Computed values

HSE06 ΔSCF on r²SCAN geometries predicts that an O atom (neighbours Ga at 1.83 Å (which has 4 O), Ga at 1.87 Å (4 O), Zn at 2.00 Å (4 O)) in amorphous Ga-Zn mixed oxide with a molar Ga-to-Zn ratio of 2:1 (sample 5, generated by quenching, no defect introduced) (remark: not checked against measurements; a learned potential made the glass) has an O 1s XPS binding energy shift vs. the mean over O atoms in the defect-free film of 0.17 eV.
RPBE//rev-vdW-DF2 gives the H-transfer step from adsorbed CH$_{3}$CH$_{2}$C to the Ir(100) surface, CH$_{3}$CH$_{2}$C* → CH$_{3}$CHC* + H* (remark: not checked against measurements) a surface reaction energy ΔE, each adsorbate in its own cell of 0.12 eV.